DFT results

Ca3GeSe2S2 in #4 by r²SCAN+rVV10 → density 3.54 g/cm^3, E_coh 4.63 eV per atom
NbCuO3 in #12 by r²SCAN → density 4.93 g/cm^3, formation energy with respect to competing phases 32 meV/atom, E_coh 5.90 eV per atom
AuCa16Cs15I16Br32 in #8 by r²SCAN0 → density 3.89 g/cm^3
AlCuCa2O3S in #129 by r²SCAN → density 4.08 g/cm^3, formation energy with respect to competing phases 8 meV/atom, E_coh 5.50 eV per atom
Hf2N2Te in #164 by r²SCAN+rVV10 → density 10.50 g/cm^3, formation energy with respect to competing phases -26 meV/atom, E_coh 6.80 eV per atom, electronic density of states at the Fermi level N(E_F) 0.09 per eV per atom
Sc4TeSe5 in Fdd2 by r²SCAN+rVV10 → density 4.70 g/cm^3, formation energy with respect to competing phases 8 meV/atom, E_coh 5.17 eV per atom
Bi14Ni14Y16CsTe4 in #6 by r²SCAN+rVV10 → density 7.77 g/cm^3, formation energy with respect to competing phases 15 meV/atom, E_coh 4.65 eV per atom, electronic density of states at the Fermi level N(E_F) 0.07 per eV per atom
TiV2O7 in R-3 by r²SCAN+U → density 2.56 g/cm^3
Mg2Rb3Cl7 in #139 by r²SCAN → density 2.80 g/cm^3, formation energy with respect to competing phases 0 meV/atom, E_coh 3.47 eV per atom
RuSiAsP in Pmc21 by GGA-PBEsol → density 6.10 g/cm^3, formation energy with respect to competing phases 101 meV/atom, electronic density of states at the Fermi level N(E_F) 0.27 per eV per atom
Al16Cu8Ag7S32Br in #35 by r²SCAN → density 3.66 g/cm^3, formation energy with respect to competing phases 73 meV/atom, E_coh 4.07 eV per atom
Sr5Ge3H in #140 by r²SCAN → density 4.21 g/cm^3, formation energy with respect to competing phases -3 meV/atom, E_coh 3.23 eV per atom, electronic density of states at the Fermi level N(E_F) 0.48 per eV per atom